First-principles data

VASP (r2SCAN) gives SiC containing 2.2×10¹³ P atoms/cm³ and strained by +0.6% a dopant ionization energy of 44.1 meV, a root-mean-square radius √⟨r²⟩ of 2.96 nm and a temperature at which carriers freeze out of 53.1 K.

r²SCAN predicts that Ba₂SiSe₄ [No. 11] has a theoretical density of 4.76 g/cm3, a signed distance to the hull of all other phases (positive above) of -81 meV atom⁻¹ and a cohesive energy (E_coh) of 4.40 eV atom⁻¹. In experiments on it, the density is 4.9 g/cm³ (monoclinic, calculated from X-ray cell).

r2SCAN, with faces that a learned potential relaxed and DFT didn't gives RbNdO₂ [No. 166] an E_form of a 5 nm particle from MLFF-relaxed slabs not re-relaxed in DFT of -2.704 eV atom⁻¹.

VASP and PySCF (embedded CASSCF) predicts that Cr³⁺:K₂LiScF₆ (p = 1 GPa) has a ⁴A_2g → ⁴T_2g absorption peak of 1.822 eV, an E_Stokes(⁴T_2) of 0.329 eV and an emission energy of 1.492 eV.